Calculations on the sodium zinc molybdenum nitride Na6Zn5Mo11N22 in P3m1 with r2SCAN+rVV10 yield a least plasma energy over polarisations of 0.01 eV, a ratio of the second-greatest to the greatest of the three principal plasma energies of 1, a share of sunlight that a flat surface absorbs of 67 %, a transmittance of daylight through a film 10 nm thick of 48 %, a plasmonic quality −ε1/ε2 at 633 nm of 0.00 and a reflectance at 633 nm of 31 %.
With r2SCAN meta-GGA, we obtain for Cu2SCl in I-42d a least plasma energy over polarisations of 2.19 eV, a ratio of the second-greatest to the greatest of the three principal plasma energies of 0.65, a share of sunlight that a flat surface absorbs of 62 %, a transmittance of daylight through a film 200 nm thick of 7 %, a plasmonic quality −ε1/ε2 at 555 nm of 0.00 and a reflectance at 555 nm of 16 %.
With r2SCAN meta-GGA, we obtain for the neodymium thorium boride Nd7ThB48 in P4/mmm a least plasma energy over polarisations of 4.28 eV, a ratio of the second-greatest to the greatest of the three principal plasma energies of 1, a share of sunlight that a flat surface absorbs of 42 %, a transmittance of daylight through a film 200 nm thick of 6 %, a plasmonic quality −ε1/ε2 at 555 nm of 0.00 and a reflectance at 555 nm of 12 %.
Calculations on NiAs-type ScTe (wavelength: 633, thickness: 10) with r2SCAN+rVV10 yield a least plasma energy over polarisations of 2.76 eV, a ratio of the second-greatest to the greatest of the three principal plasma energies of 0.71, a reflectance at 633 nm of 28 %, a plasmonic quality −ε1/ε2 at 633 nm of 0.00, a lightness L* of 55 and a redness a* of 7.
Calculations on Sc3Se4 in Cmmm with r2SCAN+rVV10 yield a least plasma energy over polarisations of 3.21 eV, a ratio of the second-greatest to the greatest of the three principal plasma energies of 0.98, a share of sunlight that a flat surface absorbs of 68 %, a transmittance of daylight through a film 10 nm thick of 65 %, a plasmonic quality −ε1/ε2 at 633 nm of 0.00 and a reflectance at 633 nm of 21 %.